Simulation summary

Compound & Space group & System & Method & Remark & Result \\
\hline
monoclinic Ta7NbC8 & #12 & - & DFT-PBE & - & length of lattice vector a 20.77 angstrom; cell parameter along the b axis 3.163 angstrom; c 5.483 angstrom; mass density 13.47 g/cm^3; mean nearest-neighbour distance 2.233 angstrom; conventional-cell β 95.06 ° \\
B19 MoIr & - & - & DFT-PBEsol & - & density of states within about 0.2 eV of the Fermi energy 0.674 states/eV per atom; mean carrier speed at the Fermi energy 5.732 10⁵ m/s \\
cubic Si4Ge3C & #215 & - & DFT-PBE & doubtful: it includes the strain energy of another functional's geometry & formation energy per atom 0.24 eV per atom \\
NbMnFe4 & P-6m2 & +3% biaxial strain in the (0001) plane & DFT-PBE & - & length of lattice vector a 4.898 angstrom; c 7.664 angstrom; mass density 7.743 g/cm^3; mean nearest-neighbour distance 2.513 angstrom; shortest Mn nearest-neighbour distance 2.773 angstrom; first-shell Mn bond distance (max.) 2.971 angstrom \\